DFT results

1. HfIn3N4 in Pm-3m, No. 221, ε_biax = +0.8% in the (110) plane: r²SCAN volume 13 Å³ per atom
2. MgNiO2 in I41/amd, No. 141, ε_biax = +1% in the (001) plane: rigid-ion Morse (force field) (remark: not the ground state) volume 9 Å³ per atom
3. Tl4SbAsBi2 in I-4: PBEsol volume 37 Å³ per atom
4. LiAgZnSiSe4 in I-4, No. 82: PET-MAD-S 1.6+D3(BJ) (machine-learned potential) volume 23 Å³ per atom
5. ordered Cd0.5Mg0.5S in Pmn21, No. 31: PBEsol volume 24 Å³ per atom
6. InGa2AlSb4 in C2/m: r2SCAN+SOC volume 25 Å³ per atom
7. Y6NbS12 in R-3, No. 148: r²SCAN volume 23 Å³ per atom
8. ordered Rb1.25K0.75S in Pm, No. 6: r²SCAN volume 34 Å³ per atom
9. RbMgAgTe2 in I-4m2, No. 119: LDA volume 29 Å³ per atom
10. BaNiSn3 in I4mm, No. 107, ε_biax = +1% in the (001) plane: vdW-DF-cx volume 25 Å³ per atom
11. Pb4SnSTe4 in R-3m, No. 166, ε_biax = +1% in the (10-10) plane: r2SCAN+rVV10 volume 32 Å³ per atom
12. TiNbGeC in P-6m2, No. 187: PBEsol volume 13 Å³ per atom
13. L12 NbAl3: WC volume 16 Å³ per atom
14. double perovskite Ba2YSbO6 in Fm-3m, No. 225: TPSS volume 15 Å³ per atom
15. VNi6Bi in P4/mmm: r²SCAN volume 12 Å³ per atom
16. γ-Nb4N3 in I4/mmm, No. 139: PET-OMat-S (machine-learned potential) volume 12 Å³ per atom